Relaxed structures from a DFT study of these cases:
- MoCl5 adsorbed on a full inhibitor layer of 3-hexyne (bound by hexyne + H* → C6H11*; 2.8 per nm²) on wurtzite CoO(0001) with 5.7 bridging OH per nm² (a model of cobalt's native oxide)
- the reaction MoCl5 → MoCl4* + Cl* at a full inhibitor layer of 3-hexyne (bound by hexyne + H* → C6H11*; 2.8 per nm²) on wurtzite CoO(0001) with 5.7 bridging OH per nm² (a model of cobalt's native oxide)
- the reaction O-[C6H11]* + MoCl5 → O-MoCl4* + [C6H11]Cl* at a full inhibitor layer of 3-hexyne (bound by hexyne + H* → C6H11*; 2.8 per nm²) on wurtzite CoO(0001) with 5.7 bridging OH per nm² (a model of cobalt's native oxide)
- MoCl5 adsorbed on a full inhibitor layer of 3-hexyne (bound by hexyne + H* → C6H11*; 2.8 per nm²), less one molecule per cell, on wurtzite CoO(0001) with 5.7 bridging OH per nm² (a model of cobalt's native oxide)
- the reaction MoCl5 → MoCl4* + Cl* at a full inhibitor layer of 3-hexyne (bound by hexyne + H* → C6H11*; 2.8 per nm²), less one molecule per cell, on wurtzite CoO(0001) with 5.7 bridging OH per nm² (a model of cobalt's native oxide)
- the reaction O-[C6H11]* + MoCl5 → O-MoCl4* + [C6H11]Cl* at a full inhibitor layer of 3-hexyne (bound by hexyne + H* → C6H11*; 2.8 per nm²), less one molecule per cell, on wurtzite CoO(0001) with 5.7 bridging OH per nm² (a model of cobalt's native oxide)

They can include metastable forms and reference structures, such as a clean host or a free molecule. Learned potentials proposed many of the starting structures, and made any amorphous part.

A slab (C24Co48H56O56), relaxed in r2SCAN+rVV10 with the first 40 atoms held:
184
Lattice="12.7368 0 0 -6.3684 11.0304 0 0 0 27.5" pbc="T T F"
H 1.754 0.906 6
H 8.122 0.905 6.001
H 0.161 3.662 6
H 6.529 3.664 6.001
H -1.429 6.42 6.001
H 4.937 6.42 6
H -3.023 9.176 6.001
H 3.343 9.177 6.001
O 1.616 0.841 6.953
O 7.983 0.842 6.953
O 4.662 0.851 7.036
O 11.029 0.853 7.035
O 0.023 3.599 6.952
O 3.07 3.609 7.035
O 6.391 3.6 6.953
O 9.437 3.61 7.036
O -1.568 6.356 6.953
O 1.477 6.366 7.035
O 4.799 6.357 6.953
O 7.845 6.368 7.035
O -3.161 9.113 6.953
O -0.115 9.124 7.035
O 3.206 9.114 6.953
O 6.253 9.125 7.036
Co -0.131 1.685 7.573
Co 6.237 1.686 7.574
Co -1.722 4.443 7.574
Co 4.645 4.444 7.574
Co -3.314 7.199 7.574
Co 3.053 7.201 7.574
Co -4.906 9.958 7.574
Co 1.461 9.959 7.574
Co 3.227 1.888 7.74
Co 9.595 1.89 7.74
Co 1.635 4.645 7.739
Co 8.002 4.647 7.74
Co 0.044 7.403 7.741
Co 6.411 7.405 7.739
Co -1.549 10.16 7.74
Co 4.818 10.162 7.739
O 6.327 1.822 9.537
O -0.086 1.892 9.512
O -1.669 4.637 9.526
O 4.806 4.57 9.503
O 3.151 7.326 9.537
O -3.221 7.353 9.527
O 1.533 10.033 9.517
O -4.843 10.151 9.49
O 3.256 1.798 9.678
O 9.524 1.884 9.692
O 1.62 4.589 9.696
O 7.936 4.652 9.706
O 0.019 7.318 9.719
O 6.373 7.409 9.697
O -1.539 10.121 9.692
O 4.737 10.167 9.701
Co 7.911 0.855 10.112
Co 1.542 0.977 10.065
Co 4.759 6.405 10.144
Co -3.224 9.229 10.073
Co 6.354 3.638 10.243
Co -0.075 3.732 10.152
Co 3.129 9.168 10.196
Co 3.248 3.657 10.272
Co -1.649 6.452 10.256
Co 6.353 9.267 10.332
Co 11.117 0.988 10.368
Co 9.526 3.735 10.362
Co 1.618 6.424 10.397
Co 7.96 6.498 10.388
Co -0.002 9.165 10.421
Co 4.815 0.902 10.453
O 8.008 0.64 12.01
O 1.512 1.017 11.966
O -3.329 9.281 11.963
O -0.082 3.775 12.091
O 4.845 6.207 12.053
O 3.162 9.087 12.133
O 6.447 3.532 12.187
O 3.31 3.597 12.213
O -1.671 6.426 12.206
O 9.48 3.755 12.34
O 6.317 9.323 12.305
O 4.861 0.891 12.443
O 11.111 1.044 12.366
O 1.676 6.354 12.42
O 7.909 6.565 12.391
O -0.074 9.107 12.387
Co -4.793 10.28 12.693
Co 9.387 1.839 12.814
Co 0.048 1.954 12.76
Co 1.643 4.434 12.783
Co 3.366 7.272 12.818
Co 6.213 7.438 12.832
Co -3.182 7.551 12.817
Co 6.584 1.698 12.866
Co 4.9 4.462 12.879
Co -1.625 4.626 12.907
Co 7.846 4.698 12.95
Co 1.6 9.973 12.909
Co 4.628 10.167 12.857
Co 3.118 1.785 12.98
Co -0.015 7.232 12.96
Co -1.776 10.046 13.047
O 1.52 2.736 14.014
O 2.753 0.066 14.107
O 8.037 1.892 14.219
O 4.756 7.696 14.153
O -2.364 8.61 14.235
H 8.019 2.739 14.696
H 0.191 4.44 14.665
H 5.322 5.883 14.676
H -1.687 8.109 14.724
H 4.688 8.518 14.662
H 2.229 8.623 14.694
O 4.237 10.339 14.796
O 7.433 4.443 14.879
C -0.87 4.496 14.912
O -0.535 6.819 14.859
H -1.161 2.372 15.023
H 1.55 2.682 14.974
C 5.106 4.855 14.974
H 2.982 5.108 15.049
H 7.654 8.63 15.012
C 1.952 9.648 14.99
H -5.93 11.02 15.075
C -1.264 5.799 15.212
H -0.145 9.305 15.223
H -3.253 6.59 15.319
C 2.535 0.032 15.445
C 6.263 4.184 15.38
C 3.077 10.417 15.361
C -1.388 3.269 15.62
H 10.257 3.299 15.69
C 3.784 4.741 15.708
C 0.676 9.734 15.803
C -5.226 10.642 15.83
H 4.495 0.539 15.927
H 3.538 3.691 15.905
C 7.371 9.124 15.948
H 0.412 10.788 15.941
H 6.416 2.144 15.966
C -2.536 6.084 15.977
H 9.771 1.307 16.187
H 6.346 8.837 16.19
C 3.512 0.296 16.33
H 9.731 5.149 16.276
C 6.24 3.115 16.444
C 9.416 0.336 16.528
H -4.7 8.738 16.723
H 0.853 0.078 16.775
H 3.943 6.611 16.781
H 8.407 0.469 16.912
H 0.322 3.086 16.947
H 5.255 3.07 16.902
H -1.997 7.98 16.89
C -0.771 3.103 17.009
C 3.741 5.559 16.998
H 0.926 7.955 17.012
H 8.312 3.307 17.073
C -2.288 6.975 17.194
C 0.732 9.021 17.154
H 5.005 10.803 17.268
H -1.091 2.179 17.492
C 7.312 3.351 17.507
H 2.764 5.493 17.484
C 3.976 10.833 17.626
H -1.044 3.943 17.653
H 4.499 5.213 17.706
H -0.212 9.122 17.695
C 3.405 0.133 17.814
H -1.497 6.57 17.83
H -3.199 7.053 17.79
H 1.523 9.428 17.787
H 3.699 9.819 17.923
H 7.192 4.33 17.975
H -2.453 10.236 18.114
H -4.007 11.025 18.107
H 7.251 2.59 18.288
H 5.074 1.388 18.4
H 3.523 2.232 18.372
H 10.298 0.438 18.512
C 4.009 1.283 18.617
H 3.905 1.114 19.69

A slab (C24Cl5Co48H56MoO56, net moment 1 μB), relaxed in r2SCAN+rVV10 with the first 40 atoms held:
190
Lattice="12.7368 0 0 -6.3684 11.0304 0 0 0 30" pbc="T T F"
H 1.754 0.906 6
H 8.122 0.905 6.001
H 0.161 3.662 6
H 6.529 3.664 6.001
H -1.429 6.42 6.001
H 4.937 6.42 6
H -3.023 9.176 6.001
H 3.343 9.177 6.001
O 1.616 0.841 6.953
O 7.983 0.842 6.953
O 4.662 0.851 7.036
O 11.029 0.853 7.035
O 0.023 3.599 6.952
O 3.07 3.609 7.035
O 6.391 3.6 6.953
O 9.437 3.61 7.036
O -1.568 6.356 6.953
O 1.477 6.366 7.035
O 4.799 6.357 6.953
O 7.845 6.368 7.035
O -3.161 9.113 6.953
O -0.115 9.124 7.035
O 3.206 9.114 6.953
O 6.253 9.125 7.036
Co -0.131 1.685 7.573
Co 6.237 1.686 7.574
Co -1.722 4.443 7.574
Co 4.645 4.444 7.575
Co -3.314 7.199 7.574
Co 3.053 7.201 7.575
Co -4.906 9.958 7.574
Co 1.461 9.959 7.574
Co 3.227 1.888 7.74
Co 9.595 1.89 7.74
Co 1.635 4.645 7.739
Co 8.002 4.647 7.74
Co 0.044 7.403 7.741
Co 6.411 7.405 7.74
Co -1.549 10.16 7.74
Co 4.818 10.162 7.739
O 6.33 1.805 9.541
O -0.107 1.88 9.513
O 4.779 4.591 9.489
O -1.615 4.679 9.503
O -3.237 7.323 9.54
O 3.141 7.35 9.535
O -4.845 10.123 9.49
O 1.529 10.077 9.537
O 3.243 1.79 9.678
O 9.524 1.85 9.694
O 1.602 4.615 9.686
O 7.952 4.645 9.695
O 0.027 7.356 9.721
O 6.406 7.383 9.705
O -1.563 10.118 9.693
O 4.748 10.151 9.71
Co 1.525 0.955 10.039
Co 4.754 6.435 10.116
Co -3.231 9.199 10.094
Co 7.907 0.871 10.203
Co 6.343 3.649 10.15
Co -0.066 3.719 10.157
Co 3.216 3.663 10.227
Co 3.119 9.187 10.215
Co 9.582 3.731 10.252
Co -1.632 6.48 10.267
Co 11.117 0.965 10.398
Co 1.612 6.445 10.407
Co 7.969 6.466 10.449
Co -0.012 9.196 10.439
Co 6.358 9.239 10.351
Co 4.805 0.896 10.453
O 1.461 0.944 11.934
O 4.817 6.237 12.019
O -3.339 9.213 11.982
O 7.996 0.795 12.149
O 6.382 3.619 12.089
O -0.063 3.73 12.083
O 3.249 3.607 12.16
O 9.64 3.789 12.201
O -1.619 6.473 12.213
O 3.112 9.103 12.156
O 6.312 9.234 12.322
O 4.849 0.903 12.442
O 11.083 1.009 12.407
O 1.656 6.364 12.421
O -0.071 9.184 12.408
O 7.923 6.426 12.487
Co -4.812 10.222 12.697
Co 6.498 1.827 12.843
Co 0.04 1.914 12.778
Co 9.434 1.951 12.839
Co 1.613 4.447 12.827
Co 4.824 4.498 12.758
Co 3.339 7.28 12.846
Co 3.065 1.766 12.892
Co 7.953 4.504 12.865
Co -1.531 4.681 12.91
Co 6.227 7.352 12.899
Co -3.18 7.494 12.871
Co 4.634 10.112 12.877
Co 0.007 7.31 12.998
Co 1.59 10.059 12.954
Co -1.818 10.054 13.097
O 1.515 2.705 13.977
O 7.952 2.76 14.047
O 2.763 0.045 14.051
O 4.747 7.57 14.161
O -2.368 8.588 14.26
H 0.305 4.61 14.606
H 4.681 8.362 14.718
H -1.686 8.147 14.793
H 2.111 8.708 14.792
O 4.269 10.192 14.802
H -1.113 2.504 14.899
H 1.675 2.458 14.9
C -0.756 4.624 14.885
O -0.439 6.944 14.915
H -4.915 8.755 14.897
H 7.949 2.833 15.017
C 1.927 9.771 15.022
Cl 5.17 4.18 15.053
H 0.394 0.034 15.153
C -1.111 5.911 15.317
H -0.194 9.605 15.289
C 3.119 10.462 15.337
C 2.493 0.262 15.375
C -1.184 3.36 15.591
H 4.254 1.324 15.663
H -3.126 6.513 15.651
H 2.602 4.21 15.797
C 0.664 10.014 15.832
C -5.179 10.712 15.83
H 6.842 0.06 15.913
H 9.99 1.398 15.922
H 10.497 3.424 15.87
C -5.202 9.185 15.864
H 5.915 6.628 15.992
C 3.33 0.987 16.137
H 6.533 8.835 16.113
C 4.298 5.313 16.193
C -2.274 6.155 16.247
C 9.54 0.511 16.374
C 3.007 5.05 16.354
H 0.725 2.996 16.57
H -4.498 8.795 16.603
H 8.553 0.781 16.74
H -2.587 5.219 16.708
H 0.94 0.065 16.82
C -0.336 3.065 16.825
C 5.299 6.224 16.799
O 7.922 3.356 16.867
H 1.071 5.718 16.852
H -1.776 8.171 16.907
H 4.118 8.033 17.093
H 0.818 8.301 17.128
C 0.714 9.382 17.22
H 5.05 10.823 17.195
H -0.631 2.132 17.304
C 2.066 5.73 17.304
C -1.96 7.184 17.329
H 5.964 5.607 17.408
H 2.334 6.775 17.432
C 10.42 0.053 17.546
C 3.179 1.301 17.592
H -0.449 3.863 17.559
C 4.765 7.359 17.66
H 3.468 2.344 17.761
H -0.193 9.589 17.787
H 1.555 9.768 17.796
H 2.135 1.213 17.903
H -1.081 6.889 17.906
H -2.801 7.247 18.018
H 5.612 7.933 18.036
H 3.625 10.21 18.04
H 5.108 0.536 18.221
H 10.485 0.849 18.287
H -2.584 10.393 18.359
C 4.055 0.415 18.478
Mo 7.843 3.473 18.542
H 4.219 6.991 18.528
H 1.767 3.982 18.575
C 2.022 5.039 18.67
Cl 5.564 3.598 19.071
Cl 7.905 5.758 19.071
H 2.992 5.096 19.165
Cl 10.068 3.454 19.254
H 1.274 5.511 19.31
Cl 7.717 1.292 19.356
H 3.95 0.687 19.53

A slab (C18Cl5Co48H46MoO56, net moment 3 μB), relaxed in r2SCAN+rVV10 with the first 40 atoms held:
174
Lattice="12.7368 0 0 -6.3684 11.0304 0 0 0 27.5" pbc="T T F"
H 1.754 0.906 6
H 8.122 0.905 6.001
H 0.161 3.662 6
H 6.529 3.664 6.001
H -1.429 6.42 6.001
H 4.937 6.42 6
H -3.023 9.176 6.001
H 3.343 9.177 6.001
O 1.616 0.841 6.953
O 7.983 0.842 6.953
O 4.662 0.851 7.036
O 11.029 0.853 7.035
O 0.023 3.599 6.952
O 3.07 3.609 7.035
O 6.391 3.6 6.953
O 9.437 3.61 7.036
O -1.568 6.356 6.953
O 1.477 6.366 7.035
O 4.799 6.357 6.953
O 7.845 6.368 7.035
O -3.161 9.113 6.953
O -0.115 9.124 7.035
O 3.206 9.114 6.953
O 6.253 9.125 7.036
Co -0.131 1.685 7.573
Co 6.237 1.686 7.574
Co -1.722 4.443 7.574
Co 4.645 4.444 7.574
Co -3.314 7.199 7.574
Co 3.053 7.201 7.574
Co -4.906 9.958 7.574
Co 1.461 9.959 7.574
Co 3.227 1.888 7.74
Co 9.595 1.89 7.74
Co 1.635 4.645 7.739
Co 8.002 4.647 7.74
Co 0.044 7.403 7.741
Co 6.411 7.405 7.739
Co -1.549 10.16 7.74
Co 4.818 10.162 7.739
O 6.339 1.808 9.543
O -0.06 1.875 9.519
O 4.745 4.541 9.51
O -1.643 4.568 9.52
O -3.235 7.319 9.526
O 3.134 7.306 9.541
O -4.795 10.128 9.509
O 1.583 10.092 9.498
O 3.208 1.835 9.691
O 9.503 1.856 9.669
O 1.581 4.61 9.705
O 7.904 4.631 9.696
O 0.043 7.35 9.693
O 6.372 7.374 9.694
O -1.591 10.133 9.685
O 4.77 10.122 9.684
Co -1.618 6.419 10.133
Co 4.747 6.38 10.132
Co 7.916 0.875 10.17
Co 1.538 0.951 10.154
Co 6.309 3.642 10.244
Co -0.051 3.693 10.247
Co 3.146 9.15 10.176
Co -3.215 9.17 10.154
Co 11.124 0.955 10.307
Co 9.508 3.706 10.321
Co 0.013 9.217 10.32
Co 6.39 9.233 10.321
Co 4.777 0.927 10.423
Co 3.176 3.682 10.37
Co 7.954 6.46 10.415
Co 1.596 6.423 10.461
O 8.017 0.652 12.03
O 4.84 6.203 12.03
O -1.524 6.338 12.045
O 1.497 0.889 12.065
O -3.199 9.065 12.065
O 3.2 9.088 12.102
O 11.072 0.949 12.245
O 6.348 3.551 12.183
O -0.059 3.689 12.178
O 0.016 9.259 12.248
O 3.161 3.658 12.298
O 9.44 3.658 12.259
O 6.409 9.26 12.294
O 4.834 0.918 12.393
O 7.943 6.475 12.409
O 1.618 6.427 12.467
Co -4.672 10.138 12.72
Co 6.536 1.72 12.824
Co -1.651 4.574 12.817
Co 3.35 7.269 12.798
Co -0.071 7.395 12.832
Co 6.258 7.376 12.812
Co 4.704 10.109 12.812
Co 9.413 1.783 12.937
Co 0.008 1.853 12.923
Co 4.785 4.502 12.929
Co -3.045 7.32 12.872
Co 3.088 1.771 13.009
Co 7.85 4.565 12.968
Co 1.671 9.979 12.955
Co 1.507 4.476 13.141
Co -1.677 10.047 13.052
O -1.561 8.201 14.037
O 1.614 2.609 14.106
O 4.792 7.678 14.076
O -3.382 10.899 14.064
O 7.905 1.878 14.192
H 4.772 8.46 14.646
Cl 11.294 2.446 14.726
O 0.273 5.173 14.703
H 2.567 8.554 14.651
O 4.343 10.414 14.722
H 7.787 2.636 14.789
O 7.21 4.373 14.823
Cl -2.777 5.496 14.772
H 4.883 3.328 14.993
H -1.609 8.039 14.987
H -4.158 8.716 15.046
C 2.154 9.52 14.983
H 1.471 2.54 15.061
C 4.866 4.424 15.076
H 0.598 6.012 15.069
C 6.148 4.971 15.257
C 3.207 10.412 15.326
H 2.757 4.479 15.374
H 7.005 6.908 15.365
H -5.893 10.547 15.415
C -3.163 10.553 15.369
H 3.527 6.058 15.457
H 4.715 0.937 15.618
H 0.285 8.66 15.564
C 3.64 5.008 15.751
C -4.06 9.454 15.857
H 9.468 1.371 16.03
C 6.41 6.249 16.01
C 1.032 9.335 15.986
C 4.142 0.144 16.102
Mo -0.969 4.401 16.14
H 0.51 10.284 16.137
H 5.48 6.765 16.238
C -5.439 9.987 16.238
C 9.447 0.368 16.453
H 6.614 9.178 16.502
H -3.606 8.924 16.697
H 8.488 0.265 16.953
H 11.541 0.538 16.974
H 8.193 5.552 17.032
H -5.363 10.664 17.091
Cl 0.707 3.205 17.193
H 1.965 7.772 17.162
C 3.637 4.904 17.277
C 7.216 5.962 17.279
Cl -0.665 6.439 17.26
C 1.521 8.759 17.315
C 10.606 0.237 17.443
C -1.917 10.905 17.543
Cl 10.07 3.736 17.566
H 3.741 3.865 17.591
H -1.041 10.25 17.63
H 2.7 5.282 17.689
H 4.457 5.471 17.716
H 7.359 6.884 17.846
H 2.276 9.394 17.777
H 4.35 10.242 17.805
H 5.522 1.738 17.86
H 6.706 5.244 17.924
H 0.705 8.633 18.027
H -2.741 10.362 18.012
H 10.433 0.888 18.299
C 4.717 1.16 18.322
H 3.825 1.788 18.347
H 5.008 0.943 19.351

A slab (C18Cl5Co48H46MoO56, net moment 1 μB), relaxed in r2SCAN+rVV10 with the first 40 atoms held:
174
Lattice="12.7368 0 0 -6.3684 11.0304 0 0 0 27.5" pbc="T T F"
H 1.754 0.906 6
H 8.122 0.905 6.001
H 0.161 3.662 6
H 6.529 3.664 6.001
H -1.429 6.42 6.001
H 4.937 6.42 6
H -3.023 9.176 6.001
H 3.343 9.177 6.001
O 1.616 0.841 6.953
O 7.983 0.842 6.953
O 4.662 0.851 7.036
O 11.029 0.853 7.035
O 0.023 3.599 6.952
O 3.07 3.609 7.035
O 6.391 3.6 6.953
O 9.437 3.61 7.036
O -1.568 6.356 6.953
O 1.477 6.366 7.035
O 4.799 6.357 6.953
O 7.845 6.368 7.035
O -3.161 9.113 6.953
O -0.115 9.124 7.035
O 3.206 9.114 6.953
O 6.253 9.125 7.036
Co -0.131 1.685 7.573
Co 6.237 1.686 7.574
Co -1.722 4.443 7.574
Co 4.645 4.444 7.574
Co -3.314 7.199 7.574
Co 3.053 7.201 7.574
Co -4.906 9.958 7.574
Co 1.461 9.959 7.574
Co 3.227 1.888 7.74
Co 9.595 1.89 7.74
Co 1.635 4.645 7.739
Co 8.002 4.647 7.74
Co 0.044 7.403 7.741
Co 6.411 7.405 7.739
Co -1.549 10.16 7.74
Co 4.818 10.162 7.739
O 6.349 1.812 9.539
O -0.065 1.878 9.517
O 4.741 4.538 9.51
O -1.658 4.579 9.521
O -3.236 7.323 9.531
O 3.132 7.309 9.539
O -4.786 10.118 9.506
O 1.586 10.09 9.499
O 3.208 1.839 9.687
O 9.51 1.862 9.673
O 1.571 4.616 9.702
O 7.902 4.633 9.695
O 0.029 7.349 9.696
O 6.369 7.373 9.693
O -1.587 10.127 9.686
O 4.777 10.126 9.688
Co 1.537 0.946 10.124
Co 4.744 6.38 10.126
Co 7.922 0.876 10.164
Co 6.309 3.645 10.244
Co -0.066 3.701 10.231
Co -1.628 6.421 10.168
Co -3.211 9.169 10.171
Co 3.152 9.152 10.177
Co 11.126 0.957 10.319
Co 9.502 3.712 10.334
Co 0.018 9.215 10.327
Co 6.397 9.231 10.324
Co 4.78 0.928 10.404
Co 3.166 3.688 10.366
Co 7.953 6.462 10.415
Co 1.589 6.431 10.455
O 8.023 0.652 12.022
O 1.485 0.887 12.029
O 4.839 6.188 12.02
O -1.55 6.339 12.085
O -3.196 9.09 12.082
O 3.217 9.077 12.103
O 6.349 3.553 12.182
O -0.105 3.68 12.15
O 11.07 0.939 12.262
O 3.134 3.667 12.298
O 9.423 3.665 12.273
O 6.432 9.242 12.296
O 0.039 9.258 12.258
O 4.839 0.94 12.365
O 7.949 6.48 12.407
O 1.609 6.432 12.458
Co -4.675 10.167 12.747
Co 6.543 1.723 12.818
Co 3.353 7.252 12.795
Co -0.089 7.396 12.849
Co 6.26 7.356 12.809
Co 4.728 10.092 12.807
Co 9.401 1.779 12.947
Co 0.003 1.851 12.892
Co 4.773 4.488 12.92
Co -1.668 4.567 12.871
Co -3.061 7.357 12.918
Co 3.073 1.774 12.964
Co 7.839 4.575 12.988
Co 1.702 9.984 12.964
Co -1.652 10.065 13.033
Co 1.468 4.486 13.107
O -3.323 10.911 14.049
O 1.543 2.571 14.074
O 4.802 7.629 14.08
O -1.556 8.243 14.064
O 7.895 1.819 14.211
H 2.628 8.571 14.618
Cl 11.175 2.548 14.661
O 0.198 5.194 14.657
H 4.8 8.409 14.651
O 4.457 10.368 14.729
H 7.769 2.574 14.811
O 7.161 4.299 14.821
Cl -2.895 5.595 14.796
H 1.417 2.597 15.035
H 4.818 3.254 14.951
H 0.547 6.019 15.031
H -1.604 8.095 15.017
C 2.242 9.534 14.989
C 4.812 4.349 15.056
H -4.942 8.969 15.083
H 5.194 0.491 15.201
H 2.697 4.451 15.317
C 6.094 4.888 15.261
C 3.178 0.031 15.405
H 6.968 6.809 15.437
C 3.333 10.375 15.354
H 3.511 6 15.475
H 0.356 8.71 15.589
H 1.112 0.354 15.706
C 3.588 4.936 15.731
C 4.376 0.358 15.917
C 6.347 6.145 16.047
C 1.154 9.316 16.025
H 9.542 1.301 16.118
Mo -1.093 4.479 16.122
C -4.839 9.314 16.12
C -4.452 10.793 16.161
H 5.419 6.668 16.264
H 0.685 10.267 16.287
C 9.63 0.29 16.52
H -4.087 8.688 16.605
H 6.936 9.15 16.61
H 11.769 0.471 16.824
H 6.718 1.365 16.925
H 2.035 7.605 17.027
H 8.734 0.118 17.109
Cl 0.605 3.264 17.137
H 8.097 5.413 17.098
H 2.012 0.095 17.196
H 5.484 2.577 17.23
Cl -0.759 6.525 17.216
C 3.549 4.776 17.252
C 7.114 5.815 17.33
C 1.688 8.612 17.274
C 10.88 0.213 17.396
C 4.756 0.53 17.356
C 5.84 1.593 17.537
H 3.549 3.721 17.532
Cl 10.012 3.734 17.587
H 2.643 5.221 17.665
H 4.41 5.252 17.723
H 2.53 9.152 17.708
H 4.645 10.24 17.809
H -1.241 10.608 17.758
H 6.588 5.076 17.937
H 7.241 6.718 17.93
H 3.88 0.787 17.957
H 0.92 8.506 18.041
H 10.795 0.918 18.223
H 6.164 1.658 18.577

A slab (C18Co48H46O56), relaxed in r2SCAN+rVV10 with the first 40 atoms held:
168
Lattice="12.7368 0 0 -6.3684 11.0304 0 0 0 27.5" pbc="T T F"
H 1.754 0.906 6
H 8.122 0.905 6.001
H 0.161 3.662 6
H 6.529 3.664 6.001
H -1.429 6.42 6.001
H 4.937 6.42 6
H -3.023 9.176 6.001
H 3.343 9.177 6.001
O 1.616 0.841 6.953
O 7.983 0.842 6.953
O 4.662 0.851 7.036
O 11.029 0.853 7.035
O 0.023 3.599 6.952
O 3.07 3.609 7.035
O 6.391 3.6 6.953
O 9.437 3.61 7.036
O -1.568 6.356 6.953
O 1.477 6.366 7.035
O 4.799 6.357 6.953
O 7.845 6.368 7.035
O -3.161 9.113 6.953
O -0.115 9.124 7.035
O 3.206 9.114 6.953
O 6.253 9.125 7.036
Co -0.131 1.685 7.573
Co 6.237 1.686 7.574
Co -1.722 4.443 7.574
Co 4.645 4.444 7.574
Co -3.314 7.199 7.574
Co 3.053 7.201 7.574
Co -4.906 9.958 7.574
Co 1.461 9.959 7.574
Co 3.227 1.888 7.74
Co 9.595 1.89 7.74
Co 1.635 4.645 7.739
Co 8.002 4.647 7.74
Co 0.044 7.403 7.741
Co 6.411 7.405 7.739
Co -1.549 10.16 7.74
Co 4.818 10.162 7.739
O 6.343 1.821 9.529
O -0.064 1.852 9.516
O 4.755 4.538 9.514
O -1.649 4.602 9.515
O 3.153 7.34 9.526
O -3.244 7.353 9.519
O -4.812 10.129 9.504
O 1.559 10.056 9.515
O 3.22 1.838 9.695
O 9.536 1.88 9.698
O 1.621 4.62 9.694
O 7.955 4.633 9.714
O 0.033 7.349 9.698
O 6.373 7.392 9.694
O -1.55 10.126 9.697
O 4.777 10.163 9.705
Co 1.549 0.946 10.12
Co 7.925 0.866 10.142
Co -0.035 3.703 10.134
Co -1.632 6.449 10.138
Co 4.746 6.389 10.106
Co -3.21 9.209 10.12
Co 6.339 3.646 10.21
Co 3.153 9.175 10.183
Co 6.378 9.244 10.34
Co 4.802 0.929 10.407
Co 11.127 0.982 10.381
Co 3.196 3.682 10.38
Co 9.55 3.721 10.382
Co 1.615 6.449 10.419
Co 7.952 6.478 10.389
Co 0.018 9.186 10.404
O 7.999 0.648 12.047
O 1.508 0.895 12.04
O 4.831 6.198 12.011
O -3.245 9.169 12.037
O -0.061 3.659 12.052
O -1.67 6.407 12.059
O 3.235 9.098 12.119
O 6.393 3.544 12.155
O 3.157 3.653 12.333
O 6.378 9.257 12.324
O 4.813 0.921 12.381
O 11.067 1.031 12.38
O 9.538 3.731 12.378
O 1.649 6.444 12.393
O 7.902 6.503 12.398
O -0.008 9.143 12.363
Co 6.528 1.706 12.831
Co 0.024 1.893 12.776
Co -1.55 4.647 12.782
Co 3.364 7.26 12.787
Co -3.159 7.408 12.779
Co 6.209 7.368 12.835
Co -4.726 10.166 12.758
Co 4.706 10.154 12.844
Co 9.349 1.838 12.891
Co 4.84 4.48 12.851
Co 7.851 4.607 12.91
Co 1.678 9.962 12.91
Co 3.062 1.776 12.971
Co 1.479 4.535 13.026
Co -0.116 7.278 13.036
Co -1.694 10.039 13
O 1.414 2.634 14.09
O -0.171 5.429 14.096
O -1.817 8.176 14.102
O -3.364 10.914 14.095
O 7.9 1.945 14.235
O 4.776 7.57 14.162
H 2.555 8.551 14.574
H 7.795 2.776 14.73
H 4.757 8.397 14.665
H 5.166 3.233 14.799
O 4.405 10.329 14.786
H 2.926 4.381 14.941
O 7.42 4.565 14.851
H 1.332 2.604 15.047
C 5.055 4.309 14.993
H -1.994 8.259 15.044
C 2.181 9.504 14.975
H -0.281 5.444 15.05
H 5.164 0.433 15.246
H -5.022 9.031 15.193
C 6.264 4.954 15.3
H 0.156 8.885 15.258
C 3.136 0.051 15.438
C 3.243 10.352 15.352
C 3.731 4.741 15.596
H 3.671 5.833 15.564
H 1.076 0.438 15.697
H 6.887 6.929 15.723
C 0.967 9.314 15.856
C 4.342 0.337 15.961
H 9.474 1.318 16.016
C 6.352 6.128 16.239
C -4.945 9.418 16.215
H 0.588 10.278 16.197
C -4.51 10.884 16.198
C 9.499 0.324 16.472
H 5.368 6.509 16.505
H 1.604 7.423 16.705
H 6.811 9.303 16.68
H -4.227 8.797 16.757
H 11.621 0.39 16.908
H 6.686 1.314 16.928
H 8.561 0.201 17.011
H 3.387 3.141 17.026
C 3.426 4.233 17.005
C 1.237 8.395 17.049
H 1.955 0.228 17.219
H 8.138 5.384 17.217
H 5.493 2.539 17.3
C 10.682 0.219 17.434
C 4.727 0.504 17.399
H 2.462 4.614 17.354
C 7.139 5.726 17.49
C 5.836 1.543 17.576
H 0.336 8.225 17.645
H 4.19 4.554 17.718
H 2.003 8.819 17.704
H -1.283 10.578 17.805
H 4.363 10.259 17.895
H 3.86 0.776 18.009
H 6.641 4.916 18.029
H 10.589 0.958 18.232
H 7.233 6.576 18.168
H 6.192 1.575 18.608
